Computed values

Si-I, zinc substitutional next to a boron substitutional, charge 0, spin 1/2, about Cs symmetry, nucleus: Si with 4 Si at 2.36 to 2.37 Å, 3.81 Å from the atom with the most spin, mean of 2 alike, the lower in isotropic coupling's size of 2 such; PBEsol on HSE06 geometries (remark: the ground state is unsure; probably depends on the cell's size; the isotropic part lacks core polarization); isotropic HFCC of ²⁹Si -4.74 MHz; axial spin-dipolar term b of the ²⁹Si A-tensor (A∥ = a_iso + 2b) -2.40 MHz
amorphous In-Ga-Zn-O (In:Ga:Zn = 10:1:1), In atom (bonded to 5 O at 2.05 to 2.29 Å), defect-free, quenched sample 3; HSE06 on r2SCAN geometries (remark: such values missed their lab check, which had only other elements; a learned potential made the glass; the sign means little, as η is near 1); QCC C_Q for In-115 -285 MHz
F-doped amorphous In-Zn-O (one F_O, In:Zn = 5:1), at an O site originally bonded to Zn at 1.86 Å, Zn at 1.98 Å, In at 2.04 Å, Fermi level at the conduction band minimum, against ½F2 and ½O2; DFT-HSE06 (remark: a learned potential made the glass; not checked against measurements; one site in one model); formation energy in charge state +1 -1.73 eV
bare TiN(100), tricarbonyl(trimethylenemethane)ruthenium adsorbed on a full inhibitor layer of N,N-dimethylaniline (bound by PhNMe2 → C8H10N* + ½ H2; 2.2 per nm²), 1.78 nm² cell; transition-state theory on optB88-vdW//r2SCAN+rVV10 (remark: not checked against measurements; its electronic state is in doubt; with estimated vibrations); Arrhenius parameter E_a of molecular desorption at 250 °C 0.58 eV; decadic logarithm of the molecular desorption rate constant in s⁻¹ at 150 °C 10.7; decadic logarithm of the molecular desorption rate constant in s⁻¹ at 250 °C 12.0; decadic logarithm of the molecular desorption rate constant in s⁻¹ at 350 °C 12.9
free-standing Hf0.5Zr0.5O2 slab (parent phase: tetragonal P42/nmc, orientation: (001), cation layers: 6), indexed on a 3.6 × 3.6 × 5.2 Å cell, Hf and Zr in alternate planes, with 1 × (O replaced by 2 Cl) on each face per 26 Å² cell; r2SCAN+rVV10 (remark: not checked against measurements; the film left that phase as it relaxed, and what it became depends on the search); average bond length of surface Cl bonded to 1 cation 2.39 Å; mean Bader charge on surface chlorine atoms coordinated to 1 cation -0.63 e; ⟨M–Cl⟩ bond length of 2-coordinated surface Cl atoms 2.61 Å; mean Bader charge q_B of μ_2-Cl at the surface -0.66 e; ⟨M–O⟩ bond length of 3-coordinated surface O atoms 2.12 Å; mean Bader charge q_B of μ_3-O at the surface -1.27 e
elementary step Rh(C2H5)F* → Rh(C2H5)* + F* at the Al/Rh-terminated (110) surface of RhAl; rev-vdW-DF2 (remark: this method missed its lab check); forward barrier E_a,fwd, referenced to the adsorbed reactant 0.16 eV
zinc-blende GaAs, substitutional lanthanum on the gallium site, neutral, La relaxed off the site; HSE06 (partly with r2SCAN force constants) + T-matrix (remark: not checked against measurements; from a small supercell, whose images affect the defect strongly; rough, as an atom is too loosely held to be harmonic); ν_res for phonon scattering 0.72 THz
hexagonal GaN (P63mc) with Si substituting for 2.78% of the Ga atoms (1.2×10²¹ cm⁻³), periodic array of neutral dopants, at the undoped r2SCAN lattice, no spin-orbit coupling; DFT-r2SCAN (remark: the same calculation in HSE06 missed its lab check); E_F − E_V 3.632 eV; optical band gap widening 1.494 eV; m*_opt (electrons) 0.467 m_e; bare free-carrier plasmon energy 1.90 eV
amorphous Ga-Zn-O with Ga:Zn = 5:1, O atom (of a hydroxyl; neighbours Ga at 1.96 Å (which has 5 O), Ga at 2.02 Å (5 O), Ga at 2.30 Å (5 O); H at 0.974 Å; 0.97 Å from the defect) at interstitial H (charge -1; as a hydroxyl; nearest metals Ga at 2.5 Å, Ga at 2.6 Å, Ga at 2.6 Å, Ga at 2.7 Å and Ga at 2.8 Å); LAK ΔSCF on r2SCAN geometries (remark: a learned potential made the glass; metals trap two of the electrons, and in HSE06 such forms are almost never as stable as charge +1; without the cell's charged background, about 0.2 eV higher per unit of positive charge); ΔE_B(O 1s) with respect to the pristine-film O average 1.79 eV
gas-phase ion-pair formation e⁻ + ZrCl3(NHMe) → ZrCl2(NHMe)⁺ + Cl⁻ + e⁻; r2SCAN-D4//ωB97X-D3(BJ) (remark: not checked against measurements); thermochemical onset at 0 K 8.33 eV
NH2/NH-terminated amorphous Si3N4 (4.3 NH2/nm², 4.3 NH/nm²), tetrakis(dimethylamido)hafnium adsorbed on a full inhibitor layer of butyltrihydroxysilane (bound by Si(nBu)(OH)3 + NH2* → SiC4H11O3* + NH3; 3.4 per nm²), 1.16 nm² cell; transition-state theory on ωB97M-V//r2SCAN+rVV10 (remark: not checked against measurements; one patch of a glass that a learned potential made; the slab has a lower form; with estimated vibrations); Arrhenius parameter E_a of molecular desorption at 250 °C 0.82 eV; decadic logarithm of the molecular desorption rate constant in s⁻¹ at 150 °C 9.4; decadic logarithm of the molecular desorption rate constant in s⁻¹ at 250 °C 11.2; decadic logarithm of the molecular desorption rate constant in s⁻¹ at 350 °C 12.5
α-cristobalite SiO2(101) with 4.9 single silanols per nm², band of the bend of OH bonded to Si (mixed with the Si-O stretch of OH bonded to Si; motion of the slab's own bonds; the highest in wavenumber of 3 such; one mode per cell) at the reacting site after the step Hf-O-H* + ZrCl4 → Hf-O-ZrCl3* + HCl (earlier: HfCl4 binds at O-H and loses Cl as HCl, then H2O replaces the grafted group's Cl with OH, releasing HCl (three times)), 1.6 nm² cell; rev-vdW-DF2 (remark: not checked against measurements; the product may have lower forms); IR intensity per cell from the dynamic dipole normal to the surface 0.0 km/mol
amorphous In3GaZn2O8 capped with amorphous HfO2, Zn atom (bonded to 3 O at 1.85 to 1.93 Å; 2.9 Å from the defect's centre; 1.5 Å into the amorphous In3GaZn2O8 from the interface) at an O vacancy with added H (charge +3; 0.3 Å into the amorphous HfO2 from the interface) in a stack; HSE06 ΔSCF (remark: atoms' shifts narrowly missed their lab check; one small model of the interface; includes a wider rearrangement of the stack; atoms move off their sites; the passivant doesn't stay bonded at the defect); Zn 2p core-level shift relative to the same atom in the defect-free structure 1.69 eV
gas-phase dissociative ionization e⁻ + SiH2=NH → SiH2N⁺ (rearranged) + H + 2 e⁻, parent molecule: silanimine; ωB97M-V//ωB97X-D3(BJ) (remark: not checked against measurements); thermochemical onset at 0 K 11.70 eV
monoclinic HfO2 (space group P2_1/c, monoclinic), nitrogen interstitial defect next to substitutional silicon on the hafnium site, in its lowest form at each charge; DFT-HSE06 (remark: the supercell may bias an open shell's anisotropy; not checked against measurements); strain derivative of the defect formation energy, dE_f/dε, for biaxial tension in the (001) plane, q = +2, E_F at the VBM -85 meV/%; formation energy change per unit tensile strain under [100] uniaxial stress, q = +2, E_F at the valence band maximum 61 meV/%
Al2O3/Ga-terminated GaAs(001), O atom (bonded to 3 Al at 1.81 to 1.90 Å; 5.2 Å into the amorphous Al2O3 from the interface) in a stack; DFT-HSE06 (remark: one small model of the interface); O IAO charge (ground state) -0.88 e
neutral Cr atom interacting with a neutral Zn atom in vacuum, lowest electronic state found; scalar-relativistic r2SCAN; gap from the lowest to the next electron configuration found with the atoms 0.25 Å apart 0.24 eV; gap from the lowest to the next electron configuration found with the atoms 0.3 Å apart 0.75 eV; gap from the lowest to the next electron configuration found with the atoms 0.45 Å apart 0.81 eV; gap from the lowest to the next electron configuration found with the atoms 0.5 Å apart 0.04 eV; gap from the lowest to the next electron configuration found with the atoms 0.6 Å apart 0.42 eV; gap from the lowest to the next electron configuration found with the atoms 1 Å apart 0.19 eV
gallium-doped wurtzite Al0.67Sc0.33N (25% of cation sites), stress-free, one quasi-random Al20Sc16Ga12N48 cell, uniform polarization reversal through the layered hexagonal structure; DFT-PBEsol; P_s along c (ΔP/2) 113.3 μC cm⁻²
clean MgO(100), C atom (bonded to 3 H and C; one of 2 alike) of intact adsorbed acetylacetone (enol), coverage 0.71 per nm²; r2SCAN ΔSCF on r2SCAN+rVV10 geometries (remark: not checked against measurements; at best metastable, as a reacted form is lower); C 1s binding energy shift relative to C bonded to 3 H and C in gas-phase Hacac (1.50 Å from its heavy neighbor) -0.42 eV; initial-state part of the C 1s shift (relative to C bonded to 3 H and C in gaseous Hacac, 1.50 Å from its heavy neighbour) 0.52 eV; final-state (screening) part of the C 1s shift (relative to C bonded to 3 H and C in gaseous Hacac, 1.50 Å from its heavy neighbour) -0.94 eV
amorphous In-Zn-O with In:Zn = 1:2, O atom (bonded to 1 In and 3 Zn; 3.27 Å from the defect) at an O vacancy holding one H (charge +1; as H on metal; the missing O was bonded to 2 In and 2 Zn; nearest metals Zn at 1.9 Å, In at 2.1 Å, In at 2.3 Å, Zn at 2.9 Å and Zn at 3.5 Å); DFT-r2SCAN (remark: such values missed their lab check; a learned potential made the glass); ¹⁷O NMR quadrupolar coupling parameter C_Q 1.70 MHz; electric field gradient asymmetry parameter 0.30
near-interface Ge dangling-bond defect backed by one Ge and two Si at SiO2 on relaxed Si0.5Ge0.5(001), 0.5 Å into the Si0.5Ge0.5 from interface 2; DFT-HSE06 (remark: one site in one model); net spin moment of the cell at charge +1 0.00 μ_B; minimum bond length at the Ge atom (Ge–Si bond), charge state +1 2.334 Å; IAO partial charge on Ge (charge state +1) 0.23 e
MoO2I on Mo(110); rev-vdW-DF2 (remark: this method missed its lab check; a bond is so stretched that an adsorbate may be little more than its pieces; some starts fell apart, so it may be short-lived); adsorption energy ΔE_ads (exothermic negative) -6.31 eV; energy of formation from Mo(s), HI(g), H2O(g) and H2(g) -4.56 eV
the gas-phase reaction GaMe2(OH) → GaMe(OH) + Me; r2SCAN-D4//PBE0-D3(BJ) (remark: not checked against measurements); bond dissociation enthalpy, ΔH_298 285.6 kJ/mol
amorphous InGaZnO4 (cooled at 270 K/ps), O atom (bonded to 2 In, 1 Ga and 1 Zn; to 1 In, 1 Ga and 1 Zn without the defect; 3.81 Å from the defect) at an O vacancy (charge 0; the missing O was bonded to 1 In, 1 Ga and 2 Zn; nearest metals In at 1.6 Å, Zn at 1.8 Å, Ga at 2.3 Å, Zn at 2.8 Å and Ga at 3.4 Å); DFT-r2SCAN (remark: not checked against measurements; a learned potential made the glass; with the core hole its sign may differ); ΔE_B(O 1s, initial state) with respect to the pristine-film O average 0.31 eV; O 1s BE shift (initial state only, same atom, defective minus pristine) 0.33 eV